1. HCl* → Cl* + H*, RhAl(110), Al/Rh-terminated, 8.9 O·nm⁻² pre-adsorbed, supercell area of 1.01 nm²: rev-vdW-DF2 (remark: the saddle has no imaginary mode on a rigid slab; the surface itself rearranges; may include a further rebuilding of the surface) Cl-H distance in the transition state (breaking bond) 1.40 Å, net Bader charge on the adsorbate in the transition state -0.14 e, zero-point correction to the forward barrier -0.05 eV